Computed values

PbSrSiO4 [P212121] by r2SCAN => maximum longitudinal piezoelectric stress coefficient 0.22 C m⁻², longitudinal d_max 2.6 pC/N, maximum shear piezoelectric response d_shear 7.9 pC/N, hydrostatic d coefficient magnitude 0.0 pC/N, max. longitudinal piezo voltage constant g 17.2 mV m/N, highest thickness coupling coefficient k_t² 0.2 %
AlAgSiS4 [I-4], holes by r2SCAN+SOC => absolute Seebeck coefficient S(T = 600 K) at doping level N = 1e+18 cm⁻³ 791 uV/K, absolute Seebeck coefficient S(T = 600 K) at doping level N = 1e+19 cm⁻³ 592 uV/K, absolute Seebeck coefficient S(T = 600 K) at doping level N = 1e+20 cm⁻³ 395 uV/K, absolute Seebeck coefficient S(T = 600 K) at doping level N = 1e+21 cm⁻³ 199 uV/K
RuIrF6 [R-3] by r2SCAN => upper limit of the phonon spectrum 599 1/cm, highest zone-centre LO frequency 599 1/cm, mean phonon frequency 318 1/cm, Debye temperature from the mean lattice vibrational frequency 611 K, maximum phonon gap 33 1/cm, phonon zero-point energy E_ZP 59.2 meV per atom
CrAlGa2O6 [R3] by r2SCAN+U and HSE06 => static dielectric constant ε_0 12.1